corundum (Al2O3), complex of C substituting for O and a missing O atom, charge -1, spin 1/2, about C1 symmetry, nucleus: Al with 4 O at 1.82 to 2.04 Å and 1 C at 1.88 Å, 3.63 Å from the atom with the most spin
functional: HSE06
remark: the isotropic part lacks core polarization
aluminum-27 A-tensor principal value closest to zero: -16.6 MHz
²⁷Al principal hyperfine constant Aii (middle in magnitude): -27.6 MHz
²⁷Al principal hyperfine constant Aii (largest in magnitude): -29.8 MHz

AlN, aluminum–nitrogen divacancy, charge +3, spin 3/2, about Cs symmetry, nucleus: Al with 4 N at 1.87 to 1.89 Å, 1.89 Å from the atom with the most spin, mean of 2 alike, the higher in isotropic coupling's size of 2 such
functional: HSE06
remark: a state with opposed spins is lower; the ground state is unsure; the isotropic part lacks core polarization
aluminum-27 A-tensor principal value closest to zero: -9.06 MHz
²⁷Al principal hyperfine constant Aii (middle in magnitude): -9.80 MHz
²⁷Al principal hyperfine constant Aii (largest in magnitude): -10.1 MHz